{"compound": "C15 Fe₂Zr", "system": "(111) slab, half a plane of Zr termination above 3 Fe", "method": "r²SCAN", "work function [eV]": 3.19}
{"compound": "Sc₃Si₅", "space_group": "#43", "system": "(010) slab, half a plane of ScSi termination above Si", "method": "r²SCAN", "work function [eV]": 4.04}
{"compound": "maslovite (PtBiTe)", "system": "(110) slab, Bi termination above BiPt₂Te", "method": "r2SCAN+rVV10", "work function [eV]": 4.26}
{"compound": "Sn₅Co₂La₄", "space_group": "#12", "system": "(001) slab, Sn termination above 2 La", "method": "r²SCAN", "work function [eV]": 4.20}